Computed values

Within OFR2, neutral antisite Sc on the Ga sublattice (next to 5 Ga, 5 Ni and 2 Sc) in monoclinic Ga7 Ni5 Sc1 [C2, no. 5] (26-atom host supercell, chemical potentials taken from the elemental phases) (remark: doubtful: it includes the strain energy of another functional's geometry) is found to have a ΔE<sub>f</sub> of 0.11 eV.
Within rev-vdW-DF2, neutral antisite Sn on the S sublattice (next to 3 Pb and 2 Sn) in orthorhombic Pb3 S4 Sn1 [Amm2, no. 38] (24-atom host supercell, chemical potentials taken from the elemental phases) (remark: doubtful) is found to have a ΔE<sub>f</sub> of 2.83 eV.
A neutral missing Cs atom in cubic Cs2 F6 Na1 Ti1 [Fm-3m, no. 225] (30-atom host supercell, chemical potentials taken from the elemental phases) was studied in DFT (PBEsol), where its ΔE<sub>f</sub> equals 1.23 eV.
A neutral H interstitial in BaGa3Al4 [P4/mmm] (32-atom cell, from the pure elements) was studied in DFT (PBEsol), where its ΔE<sub>f</sub> equals 0.42 eV.